DFT results

indium(I) selenide (In2Se) (C2/m), at 4 GPa
functional: r²SCAN
density: 6.849 g/cm³
average distance from each atom to its closest neighbor: 2.775 Å
minimum distance from In to any other atom: 2.729 Å
expt.: In2Se (phase not stated) at ambient pressure: density = 6.17 g/cm³

Cu3AsS4 (Amm2)
functional: r²SCAN
density: 4.440 g/cm³
average distance from each atom to its closest neighbor: 2.260 Å
expt.: Cu3AsS4 (enargite, Pmn21): density = 4.45 g/cm³ (specific gravity)

Zn3HgSe4 (Pmm2)
functional: GGA-PBEsol
density: 6.194 g/cm³
average distance from each atom to its closest neighbor: 2.467 Å
unit-cell parameter a: 4.060 Å
lattice constant b: 8.153 Å
c lattice constant: 5.770 Å
⟨dNN⟩ (Zn site, 4-fold coordination): 2.451 Å

Au2ZnGa3 (P-4m2)
functional: r²SCAN
density: 9.938 g/cm³
average distance from each atom to its closest neighbor: 2.629 Å

KScSiSe2S2 (P2_1)
functional: HSE06
density: 3.146 g/cm³
average distance from each atom to its closest neighbor: 2.379 Å
unit-cell parameter a: 6.305 Å
lattice constant b: 6.649 Å
c lattice constant: 8.961 Å
cell angle beta (conventional cell): 110.1 degrees

Sc2LiGa2 (P4/mbm)
functional: r²SCAN
density: 4.081 g/cm³
average distance from each atom to its closest neighbor: 2.708 Å
unit-cell parameter a: 6.856 Å
c lattice constant: 4.091 Å
⟨dNN⟩ (Li site, 4-fold coordination): 2.667 Å

Rb4CuAgP2 (C2/m), C2/m order with 33% unlike pairs
functional: HSE06
density: 3.857 g/cm³
average distance from each atom to its closest neighbor: 2.919 Å
unit-cell parameter a: 14.48 Å
lattice constant b: 10.40 Å
c lattice constant: 9.922 Å
cell angle beta (conventional cell): 96.27 degrees

UNi2Si2 (P4/nmm)
functional: GGA-PBEsol
remark: not the ground state
density: 9.569 g/cm³
average distance from each atom to its closest neighbor: 2.418 Å
unit-cell parameter a: 3.938 Å
c lattice constant: 9.212 Å
mean first-shell distance at the Ni site: 2.288 Å

Cs2AlGaS4 (C2)
functional: GGA-PBEsol
density: 3.000 g/cm³
average distance from each atom to its closest neighbor: 2.575 Å
unit-cell parameter a: 12.48 Å
lattice constant b: 7.382 Å
c lattice constant: 5.921 Å
cell angle beta (conventional cell): 95.13 degrees

OsInO4 (P2_1/c)
functional: r²SCAN
density: 8.538 g/cm³
average distance from each atom to its closest neighbor: 1.982 Å
unit-cell parameter a: 5.742 Å
lattice constant b: 4.732 Å
c lattice constant: 5.635 Å
cell angle beta (conventional cell): 110.3 degrees

Fe2CoPd3 (P2/m)
functional: r²SCAN
density: 9.983 g/cm³
average distance from each atom to its closest neighbor: 2.656 Å
unit-cell parameter a: 4.592 Å
lattice constant b: 2.704 Å
c lattice constant: 6.567 Å
cell angle beta (conventional cell): 92.01 degrees

CoPd6Al (P4/mmm)
functional: r²SCAN
remark: not the ground state
density: 10.45 g/cm³
average distance from each atom to its closest neighbor: 2.723 Å
unit-cell parameter a: 3.861 Å
c lattice constant: 7.722 Å
⟨dNN⟩ (Pd site, 12-fold coordination): 2.730 Å

BaCaTaNbO6 (F-43m), +3% uniaxial strain along [001]
functional: r²SCAN
density: 6.724 g/cm³
average distance from each atom to its closest neighbor: 2.183 Å
shortest Ca–neighbor distance in the first coordination shell: 2.846 Å
distance from calcium to the furthest atom in its first coordination sphere: 2.898 Å
strain averaged over the two transverse directions: -0.616 %

NbTiN (P4/nmm)
functional: r²SCAN
density: 6.591 g/cm³
average distance from each atom to its closest neighbor: 2.056 Å
unit-cell parameter a: 3.132 Å
c lattice constant: 7.952 Å
mean first-shell distance at the Ti site: 1.998 Å

MgAg2GeSe4 (Ama2)
functional: r²SCAN
density: 5.049 g/cm³
average distance from each atom to its closest neighbor: 2.461 Å
unit-cell parameter a: 8.551 Å
lattice constant b: 8.497 Å
c lattice constant: 11.38 Å

B1 tantalum carbide, +0.8% uniaxial strain along [110]
functional: r²SCAN
density: 14.37 g/cm³
average distance from each atom to its closest neighbor: 2.229 Å
shortest Ta–neighbor distance in the first coordination shell: 2.229 Å
distance from tantalum to the furthest atom in its first coordination sphere: 2.237 Å
strain averaged over the two transverse directions: -0.183 %
expt.: unstrained TaC (rock-salt (B1), Fm-3m): density = 14.53 g/cm³ (X-ray diffraction)

Ge2SnSSe5 (Cm)
functional: r2SCAN+D3(BJ)
density: 5.404 g/cm³
average distance from each atom to its closest neighbor: 2.519 Å
unit-cell parameter a: 6.318 Å
lattice constant b: 10.91 Å
c lattice constant: 6.159 Å
cell angle beta (conventional cell): 90.68 degrees

molybdenum triselenide (MoSe3) (P6_322)
functional: r²SCAN
density: 5.915 g/cm³
average distance from each atom to its closest neighbor: 2.480 Å
unit-cell parameter a: 6.296 Å
c lattice constant: 5.444 Å

PtCu3 (P4/nmm)
functional: r²SCAN
density: 12.80 g/cm³
average distance from each atom to its closest neighbor: 2.519 Å
unit-cell parameter a: 2.723 Å
c lattice constant: 13.50 Å
⟨dNN⟩ (Pt site, 12-fold coordination): 2.724 Å

ZnAl2Se4 (R-3m)
functional: r2SCAN+D3(BJ)
density: 4.443 g/cm³
average distance from each atom to its closest neighbor: 2.383 Å
unit-cell parameter a: 3.834 Å
⟨dNN⟩ (Zn site, 6-fold coordination): 2.599 Å
expt.: ZnAl2Se4 (chalcopyrite type, I-4): density = 4.37 g/cm³

Pt5Li (P4/mmm)
functional: r²SCAN
density: 18.47 g/cm³
average distance from each atom to its closest neighbor: 2.711 Å
unit-cell parameter a: 2.752 Å
c lattice constant: 11.66 Å
⟨dNN⟩ (Li site, 12-fold coordination): 2.697 Å

Cs2PbCl5Br (I4mm)
functional: r²SCAN
density: 4.020 g/cm³
average distance from each atom to its closest neighbor: 2.834 Å
unit-cell parameter a: 7.583 Å
c lattice constant: 10.49 Å
⟨dNN⟩ (Pb site, 6-fold coordination): 2.577 Å

carbon diselenide (CSe2) (P4_2/mnm)
functional: HSE06+D3
density: 2.650 g/cm³
average distance from each atom to its closest neighbor: 1.686 Å
unit-cell parameter a: 5.769 Å
c lattice constant: 6.401 Å
mean first-shell distance at the Se site: 1.686 Å

Ba2MgMoO6 (P4/mmm), P4/mmm order with 67% unlike pairs
functional: r²SCAN
density: 6.055 g/cm³
average distance from each atom to its closest neighbor: 2.126 Å

Co3Ni3Pd2 (Pmmm)
functional: GGA-PBEsol
density: 10.14 g/cm³
average distance from each atom to its closest neighbor: 2.518 Å
unit-cell parameter a: 3.570 Å
lattice constant b: 3.640 Å
c lattice constant: 7.126 Å
⟨dNN⟩ (Pd site, 12-fold coordination): 2.539 Å

In3BSb4 (P4/mmm)
functional: r²SCAN
density: 6.648 g/cm³
average distance from each atom to its closest neighbor: 2.694 Å
unit-cell parameter a: 4.216 Å
c lattice constant: 11.83 Å
⟨dNN⟩ (B site, 6-fold coordination): 2.743 Å

PbPtO3 (Cmcm)
functional: r²SCAN
density: 11.39 g/cm³
average distance from each atom to its closest neighbor: 2.118 Å
unit-cell parameter a: 3.233 Å
lattice constant b: 10.73 Å
c lattice constant: 7.570 Å
⟨dNN⟩ (Pb site, 8-fold coordination): 2.622 Å

Ga4AlN3As2 (Cm)
functional: r²SCAN
density: 5.524 g/cm³
average distance from each atom to its closest neighbor: 2.042 Å
unit-cell parameter a: 11.49 Å
lattice constant b: 3.496 Å
c lattice constant: 8.662 Å
cell angle beta (conventional cell): 120.6 degrees

Hg2CdSTe2 (I-4m2)
functional: GGA-PBEsol
density: 7.084 g/cm³
average distance from each atom to its closest neighbor: 2.699 Å
unit-cell parameter a: 4.480 Å
c lattice constant: 18.71 Å
⟨dNN⟩ (Cd site, 4-fold coordination): 2.793 Å

LiSc2OsO6 (P2_1/c)
functional: GGA-PBEsol
density: 6.110 g/cm³
average distance from each atom to its closest neighbor: 1.983 Å
unit-cell parameter a: 5.016 Å
lattice constant b: 5.318 Å
c lattice constant: 9.086 Å
cell angle beta (conventional cell): 120.8 degrees

Hf3AuN (Pm-3m), +2% biaxial strain in the (110) plane
functional: r²SCAN
density: 14.37 g/cm³
average distance from each atom to its closest neighbor: 2.375 Å
shortest N–neighbor distance in the first coordination shell: 2.196 Å
distance from nitrogen to the furthest atom in its first coordination sphere: 2.237 Å
relative change in the (110) interplanar spacing: -1.706 %

NbPd9Au2 (I4/mmm)
functional: r²SCAN
density: 12.87 g/cm³
average distance from each atom to its closest neighbor: 2.744 Å
unit-cell parameter a: 5.647 Å
c lattice constant: 23.38 Å
⟨dNN⟩ (Nb site, 12-fold coordination): 2.764 Å